compound  space group  case  method  remark  result
SiH<sub>3</sub>F/Mo(321)  -  -  detailed balance with unit sticking on optB88-vdW//rev-vdW-DF2  the same calculation in rev-vdW-DF2 missed its lab check on binding energies; some starts fell apart, so it may be short-lived  log10 of the desorption rate constant in s⁻¹ (200 °C) -6.0; log10 of the desorption rate constant in s⁻¹ (300 °C) -2.0; log10 of the desorption rate constant in s⁻¹ (400 °C) 0.7
scandium arsenide Sc<sub>3</sub>As<sub>2</sub>  Pnma, no. 62  r2SCAN structure, axes b < a < c  r2SCAN + SOC  -  ballistic conductance per area (across the (111) plane) 0.304 ×10¹⁵ S/m²
alpha-Al2O3  R-3c  Cl on O's site next to a vacancy of Al, charge +1, spin 1/2, about C1 symmetry, nucleus: O with 4 Al at 1.87 to 2.00 Å, 2.33 Å from the atom with the most spin  DFT-HSE06  the ground state is unsure  principal ¹⁷O hyperfine value (smallest in size) -3.29 MHz; principal ¹⁷O hyperfine value (middle in size) -3.35 MHz; principal ¹⁷O hyperfine value (largest in size) -38.5 MHz; core-polarization part of the isotropic ¹⁷O hyperfine coupling 9.39 MHz
dissociative electron capture by gaseous TaOI to give TaO + I⁻  -  -  r2SCAN-D4//ωB97X-D3(BJ)  not checked against measurements; a ground state's spin is unsure  thermochemical threshold energy at 0 K 0.22 eV
CCHCHCHCCH<sub>2</sub>CH<sub>2</sub>CO(ads) → CCHCHCHCCHCH<sub>2</sub>CO(ads) + H(ads) on the Rh(111) surface  -  -  optB88-vdW//rev-vdW-DF2  not checked against measurements  reaction energy (each species adsorbed separately) 0.02 eV
all-amorphous Al<sub>2</sub>O<sub>3</sub>-on-In<sub>3</sub>GaZn<sub>2</sub>O<sub>8</sub> stack  -  mean line of the regular O atoms inside the amorphous In3GaZn2O8 in a stack  PBEsol on HSE06 geometries  one small model of the interface  standard deviation over atoms of the initial-state O 1s shift 0.36 eV
silicon  -  substitutional Mg (MgSi), charge -2, no free-carrier scattering, 1e20 defects/cm³  HSE06 (partly with r2SCAN force constants) + T-matrix and Boltzmann transport  the same calculation in r2SCAN missed its lab check on dopants that give free carriers  mean phonon-defect scattering rate from the force-constant change alone (1 THz) 0.18 ns⁻¹; mean phonon-defect scattering rate from the force-constant change alone (1.5 THz) 0.99 ns⁻¹; mean phonon-defect scattering rate from the force-constant change alone (2 THz) 3.8 ns⁻¹; mean phonon-defect scattering rate from the force-constant change alone (3 THz) 230 ns⁻¹; mean phonon-defect scattering rate from the force-constant change alone (4 THz) 200 ns⁻¹; mean phonon-defect scattering rate from the force-constant change alone (6 THz) 110 ns⁻¹
aqueous ligand exchange [Ga(H<sub>2</sub>O)<sub>6</sub>]³⁺ + H<sub>2</sub>P<sub>2</sub>O<sub>7</sub>²⁻ → [Ga(H<sub>2</sub>P<sub>2</sub>O<sub>7</sub>)(H<sub>2</sub>O)<sub>4</sub>]⁺ + 2 H<sub>2</sub>O  -  ligand, in any protonation state: pyrophosphate  DLPNO-CCSD(T)/CBS//B3LYP-D4 plus ωB97M-V/SMD solvation with no outer waters  the same calculation in ωB97M-V/SMD missed its lab check; the method's mean absolute error on like measurements is 9.5 log units  log10 of the binding constant at 25 °C 22.1
tricarbonyl(2,3-dimethylbutadiene)ruthenium adsorbed on bare α-MoO3(010)  -  coverage 0.77 per nm², intact  rev-vdW-DF2//r2SCAN+rVV10  not checked against measurements; the gap nearly closes, so it's sensitive to the cell and method  adsorption energy (negative if bound) -0.50 eV
the aqueous equilibrium [HfF5(H2O)2]⁻ + F⁻ ⇌ [HfF6]²⁻ + 2 H2O  -  -  r2SCAN-D4/SMD//B3LYP-D4 with 12 explicit outer waters  the same calculation in ωB97M-V/SMD missed its lab check; the method's mean absolute error on like measurements is 1.9 log units  log10 of the binding constant at 25 °C 1.9
amorphous InGaZnO4 (cooled at 270 K/ps)  -  O atom (bonded to 1 In, 1 Ga and 1 Zn; 3.04 Å from the defect) at interstitial H (charge -1; as a hydroxyl; nearest metals Zn at 2.5 Å, In at 2.5 Å, In at 2.7 Å, Zn at 2.7 Å and Zn at 2.8 Å)  DFT-r2SCAN  such values missed their lab check; a learned potential made the glass; the structure isn't a minimum in HSE06; it may ionize in a larger cell; metals trap two of the electrons, and in HSE06 such forms are almost never as stable as charge +1; includes a lasting rearrangement of the glass  quadrupole coupling C_Q of ¹⁷O 4.85 MHz; field-gradient asymmetry η 0.47
wurtzite AlN with Mg on 8.33% of the cation sites and Ge on 8.33% of the cation sites  -  stress-free, one quasi-random Al40Mg4Ge4N48 cell  DFT-r2SCAN  the same calculation in r2SCAN+rVV10 missed its lab check  electromechanical coupling kt² 6.2 %